PBE0-D3(BJ)/SMD//B3LYP-D4 predicts that the wet-etch step in which aqueous HF2⁻ breaks the Si-O bond of the SiO2 cluster model Si(OSiH3)(OH)2-OSiH3 (with 6 extra explicit water molecules and 1 M etchant, via an associative route) (remark: this method missed its lab check; the change with temperature is unreliable) has a log10 of the Eyring rate per bond in s⁻¹ (80 °C, 1 mol/L of etchant) of 4.3. r²SCAN-D4/SMD//B3LYP-D4 predicts that the aqueous cleavage of the Si-N bond of Si(NH2)2F-N(SiH3)2 (a cluster model of silicon nitride) by OH⁻ with N(CH3)4⁺ (3 further explicit waters, etchant at 1 mol/L, its parts already together, associative path) (remark: this method missed its lab check; the change with temperature is unreliable; ωB97M-V's Si-N barriers are far below those from measured etch rates) has a log10 of the Eyring rate per bond in s⁻¹ (80 °C, 1 mol/L of preassociated etchant) of 5.0. LC-ωPBE-D3(BJ)/SMD//B3LYP-D4 predicts that the aqueous oxidation of the Ge-Ge bond of Ge(OGeH3)3-GeH3 (a cluster model of germanium under its native oxide) by peracetic acid (multistep oxidation in 1 M etchant with 3 extra explicit solvent waters) (remark: this method missed its lab check; the change with temperature is unreliable; B3LYP-D4 and ωB97M-V disagree, so the saddle may be misplaced; ωB97M-V's barriers for Ge and SiGe are far above those from measured etch rates) has a log10 of the Eyring rate per bond in s⁻¹ (80 °C, 1 mol/L of etchant) of -7.6. LC-ωPBE-D3(BJ)/SMD//B3LYP-D4 predicts that water-induced Si–C bond rupture in a low-κ organosilicate modeled as a Si(OH)3-CH3 cluster in aqueous solution (direct mechanism in pure water, no adduct, 2 extra explicit H2O) (remark: this method missed its lab check; the change with temperature is unreliable) has a log10 of the Eyring rate per bond in s⁻¹ (80 °C, in pure water) of -20.7 and a log10 of the Eyring rate per bond in s⁻¹ (160 °C, in pure water) of -16.4. PBE0-D3(BJ)/SMD//B3LYP-D4 predicts that the oxidation of the Ga–P bond in the GaP cluster model Ga(OH)2(H2O)-PH2 by HO2⁻ in water (multistep oxidation in 1 M etchant with 3 extra explicit solvent waters) (remark: this method missed its lab check; the change with temperature is unreliable; the metal has fewer neighbors than in many solids, so may react far more easily than its film; the metal may hold too few waters; ωB97M-V's barriers on metals are below measured ones) has a log10 of the Eyring rate per bond in s⁻¹ (80 °C, 1 mol/L of etchant) of -0.9. PBE0-D3(BJ)/SMD//B3LYP-D4 predicts that the aqueous cleavage of the Si-N bond of Si(OSi(OH)3)(OH)2-NHSiH3 (a cluster model of nitride with silica on it) by H3PO4 with H3O⁺ (3 more waters included explicitly, 1 mol dm⁻³ etchant with its components already associated, proceeds associatively) (remark: this method missed its lab check; the change with temperature is unreliable; ωB97M-V's Si-N barriers are far below those from measured etch rates) has a log10 of the Eyring rate per bond in s⁻¹ (80 °C, 1 mol/L of preassociated etchant) of 7.6 and a log10 of the Eyring rate per bond in s⁻¹ (160 °C, 1 mol/L of preassociated etchant) of 6.1. r²SCAN-D4/SMD//B3LYP-D4 predicts that the aqueous cleavage of the Si-Si bond of Si(OH)3-SiH2F (a cluster model of silicon) by HF (3 further explicit waters, etchant at 1 mol/L, associative path) (remark: this method missed its lab check; the change with temperature is unreliable) has a log10 of the Eyring rate per bond in s⁻¹ (80 °C, 1 mol/L of etchant) of 0.2. PBE0-D3(BJ)/SMD//B3LYP-D4 gives the breaking of the Zr-O bond in a cluster model of ZrO2, Zr(OH)3-OZr(OH)3, on reaction with HF in the aqueous phase (4 additional explicit water molecules, 1 M etchant, pathway in which the metal first binds the incoming group) (remark: this method missed its lab check; the change with temperature is unreliable; the metal has fewer neighbors than in many solids, so may react far more easily than its film; the metal may hold too few waters; ωB97M-V's barriers on metals are below measured ones; forms with a further bridge, which can be much lower, were left out) a log10 of the Eyring rate per bond in s⁻¹ (80 °C, 1 mol/L of etchant) of 5.8.